Computed values

compound & space group & system & method & remark & result \\
\hline
gaseous IrCl3(OH) & - & name: trichloro(hydroxo)iridium & PBE0-D3(BJ)//ωB97X-D3(BJ) & not checked against measurements & vertical ionization energy 10.31 eV; adiabatic ionization energy 9.37 eV; vertical electron affinity 3.92 eV; adiabatic electron affinity 4.08 eV; anion vertical detachment energy 4.25 eV \\
wurtzite GaN & P63mc & interstitial Au, net spin 0 μB at charge +1 and 1 μB at charge 0, in a metastable form at charge +1 & DD-r2SCAN + one-dimensional multiphonon theory with HSE06 coupling & one vibration describes it poorly; other routes probably dominate; such values missed their lab check badly, and real capture can be far faster & direct multiphonon capture cross-section at 300 K (electron capture at charge +1) 2.3e-14 cm² \\
substitutional N at the O site in low-density amorphous InGaZnO$_{4}$ (ρ = 4.75 g/cm³) & - & at an O site originally bonded to Ga at 1.82 Å, In at 2.06 Å, In at 2.11 Å & HSE06 (relaxed in HSE06) & a learned potential made the glass; not checked against measurements, and a related check on crystals missed; the RPA puts such levels lower in energy; one site in one model & transition level below conduction band (+1/-1) 0.70 eV \\
formation of Me-amd* and O* from CH$_{3}$NC(CH$_{3}$)(O)NCH$_{3}$* on the (111) surface of nickel & - & Me-amd: N,N'-dimethylacetamidinate & r2SCAN+rVV10//rev-vdW-DF2 & the same calculation in rev-vdW-DF2 missed its lab check & activation barrier from the adsorbed reactant 0.12 eV \\
elemental silicon & - & oxygen interstitial, in its lowest form at each charge & DD-r2SCAN & - & relaxation volume (charge 0) 12.4 Å³; slope of the formation energy with tensile biaxial strain in the (001) plane (charge 0) -97 meV/%; slope of the formation energy with tensile strain under uniaxial stress along [110] (charge 0, minimum over orientations) -101 meV/%; slope of the formation energy with tensile strain under uniaxial stress along [110] (charge 0, maximum over orientations) 10 meV/% \\
oxygen vacancy in TiN(001)/a-HfO$_{2}$/TiN(001) stack with 5.2 extra O atoms per nm² & - & 5.6 Å from the electrode's outer plane at interface 2, in the amorphous HfO2, at a site bonded to 3 Hf, 8.6×10¹³ per cm² & HSE & one site in one model; the defect moves or rebonds away from this site; includes another atom's leaving its site & charge state at the electrode's Fermi level 2 e; number of Bader electrons that the electrode gains from the defect 0.65; shortest distance across the vacancy, Hf-Hf 3.33 Å \\
B20 CoSi & P213 & - & r²SCAN & not checked against measurements & share of the projected density of states at the Fermi level (Co s orbitals) 1 %; share of the projected density of states at the Fermi level (Co p orbitals) 1 %; share of the projected density of states at the Fermi level (Co d orbitals) 83 %; share of the projected density of states at the Fermi level (Si s orbitals) 2 %; share of the projected density of states at the Fermi level (Si p orbitals) 12 % \\
Hf(OEt)4 adsorbed on bare Ru(0001) & - & coverage 0.63 per nm², intact & r2SCAN+rVV10 & - & shortest bond from adsorbate Hf to surface Ru 2.61 Å; shortest bond from adsorbate O to surface Ru 2.13 Å; largest change in Hf-O bond length on adsorption 0.195 Å; largest change in C-O bond length on adsorption 0.025 Å; largest change in C-H bond length on adsorption 0.011 Å \\
amorphous TaC (a-TaC) & - & melt-quenched, atoms at rest & PBEsol + Kubo-Greenwood & the same calculation in r2SCAN missed its lab check on glasses; some light atoms bonded to each other; a learned potential made the glass & residual resistivity 210 μΩ cm \\
the reaction SiH3OCH(CH3)2* → SiH2OCH(CH3)2* + H* on Si-terminated C54-TiSi2(111) & - & - & harmonic transition-state theory on r2SCAN+rVV10//rev-vdW-DF2 & the same calculation in rev-vdW-DF2 missed its lab check on barriers & log10 of the forward rate constant in s⁻¹ (200 °C) 11.5; log10 of the forward rate constant in s⁻¹ (300 °C) 11.6; log10 of the forward rate constant in s⁻¹ (400 °C) 11.7; log10 of the backward rate constant in s⁻¹ (300 °C, per site at unit coverages) 7.4; log10 of the reaction probability per collision from the gas (300 °C) -0.2 \\
gaseous HfBr4 & - & 10 Pa in 100 Pa of N2 & unimolecular rate theory on ωB97M-V//PBE0-D3(BJ) & this method missed its lab check on main-group rates & log10 of an upper bound on the total one-step unimolecular decomposition rate in s⁻¹ (100 °C) -41.7; log10 of an upper bound on the total one-step unimolecular decomposition rate in s⁻¹ (200 °C) -29.3; log10 of an upper bound on the total one-step unimolecular decomposition rate in s⁻¹ (300 °C) -21.4; log10 of an upper bound on the total one-step unimolecular decomposition rate in s⁻¹ (400 °C) -16.1 \\
t-ZrO$_{2}$ (001) slab in vacuum (P42/nmc, 6 cation layers) & - & indexed on a 3.6 × 3.6 × 5.2 Å cell, with 1 H2O taken up on each face per 26 Å² cell & r2SCAN+rVV10 & not checked against measurements; the film left that phase as it relaxed, and what it became depends on the search; sensitive to the arrangement of H & magnitude of the difference between its faces' vacuum levels 0.00 eV \\
production of SH⁻ plus Ge(SH)$_{3}$ by dissociative attachment of a free electron to vapor-phase Ge(SH)$_{4}$ & - & - & r2SCAN-D4//ωB97X-D3(BJ) & not checked against measurements & thermochemical threshold energy at 0 K 0.71 eV \\
(0001)-oriented α-Al$_{2}$O$_{3}$ with a hydroxylated surface (15.3 bridging OH sites/nm²) & - & ordered monolayer of the silanetriol C10H7F17O3Si (O-H* + R-Si(OH)3 → O-Si(OH)2R* + H2O, R = 1H,1H,2H,2H-perfluorodecyl) & optB88-vdW on rev-vdW-DF2 geometries & not checked against measurements; the silanes aren't cross-linked; a small difference, which magnifies errors & reaction energy per added molecule (on going from 2.56 to 3.41 per nm², negative if favourable) -1.4 eV \\
hydroxylated monoclinic HfO2(-111), with 2.3 terminal OH and 2.3 bridging OH per nm² & - & reaction O-H* + O-HfCl3* → (O)2HfCl2* + HCl (later ligand exchange; following O-H* + HfCl4 → O-HfCl3* + HCl; the grafted Hf is bonded to two O and one OH of the surface), 1.31 nm² cell & transition-state theory on r2SCAN+rVV10 & this method missed its lab check on barriers; the products lie above the transition state & log10 of the rate constant of crossing the barrier in s⁻¹ (100 °C) -6.1; log10 of the rate constant of crossing the barrier in s⁻¹ (200 °C) -1.9; log10 of the rate constant of crossing the barrier in s⁻¹ (300 °C) 0.8; log10 of the rate constant of crossing the barrier in s⁻¹ (400 °C) 2.7 \\
gold & Fm-3m & Cu_Au at the (111) intrinsic stacking fault & r2SCAN (VASP) & not checked against measurements & segregation energy (on the site nearest the fault plane, negative if bound) 0.027 eV; segregation energy (on the lowest site near the fault, negative if bound) 0.001 eV \\